Computed values

Task: estimate the hybrid DFT (HSE06) result for O vacancy with 2 added H atoms near the amorphous HfO2/amorphous In3GaZn2O8 interface (0.0 Å into the amorphous HfO2 from interface 2) (remark: one site in one model; includes a wider rearrangement of the stack; a lower structure may be missing; the passivant doesn't stay bonded at the defect; a nearby site is lower; a lower state of another sort isn't counted; not checked against measurements).
Answer: binding energy (positive if bound) relative to 2 separate atoms of interstitial H 5.6 Å into the amorphous HfO2, Fermi level at the VBM of amorphous In3GaZn2O8 -0.70 eV, binding energy (positive if bound) relative to 2 separate atoms of interstitial H 5.6 Å into the amorphous HfO2, Fermi level at mid-gap of amorphous In3GaZn2O8 -0.70 eV and binding energy relative to 2 separated H interstitials 5.6 Å deep in amorphous HfO2 (positive for binding), with the Fermi level at the a-In3GaZn2O8 CBM -0.70 eV